Calculated properties

| Compound | System | Method | Remark | log₁₀ of the equilibrium fractional surface coverage of the undissociated molecule at 250 °C, reactions excluded |
|---|---|---|---|---|
| non-crystalline SiO<sub>2</sub> with 4.1 surface OH groups per square nanometer | isopropoxodimethylaluminium adsorbed on a full inhibitor layer of acetic acid (bound by AcOH + OH* → C2H3O2* + H2O; 3.4 per nm²), 1.45 nm² cell, gas at 10 Pa | transition-state theory on r2SCAN+rVV10 | not checked against measurements; one patch of a glass that a learned potential made; the slab has a lower form; with estimated vibrations | -3.0 |